Calculated properties

Compound, Space group, Case, Theory, Remark, "Orbital contribution to the transverse MR ratio (3-axis avg., B·λ = 100 T·nm) [%]", "Orbital contribution to the transverse MR ratio (3-axis avg., B·λ = 1000 T·nm) [%]", Orbital LMR at B × MFP = 100 T nm (mean of three axes) [%], Orbital LMR at B × MFP = 1000 T nm (mean of three axes) [%]
B2 IrLu, -, r2SCAN-relaxed structure, LAK + Boltzmann transport with a constant mean free path, not checked against measurements, 5.7, 100, 0.38, 2.2
NaPb3, No. 221, r2SCAN-relaxed structure, PBEsol + Boltzmann transport with a constant mean free path, not checked against measurements, 2.3, 44, 1.1, 20